{"compound": "MgZr2N3", "space_group": "Pnma", "system": "partner: Au(111), face: (0 1 0)", "method": "a learned potential, on a structure that it relaxed and DFT didn't", "work of adhesion to Au(111) from a machine-learning potential (structure relaxed with the potential, not with DFT) [J m-2]": 1.61, "MLIP wetting ratio with Au(111) (MLIP-relaxed structure, no DFT relaxation)": 0.58, "γ_int with Au(111) (MLIP energy and relaxation, not DFT-relaxed) [J m-2]": 1.47}